Calculations on the rubidium potassium lead sulfide RbKPb2S3 (space group P-1, triclinic) with r²SCAN+rVV10 yield a volume of 31 Å³ per atom.
Calculations on PaOCl3 (space group P42/mnm, tetragonal) with r²SCAN+rVV10 yield an E_f of -2.6 eV atom⁻¹.
With HSE06, we obtain for the potassium cerium fluoride K2CeF6 (space group P-3m1, trigonal) a calculated direct band gap of 5.41 eV.
With r²SCAN, we obtain for brannerite-type cobalt metavanadate a calculated E_gap of 1.2 eV.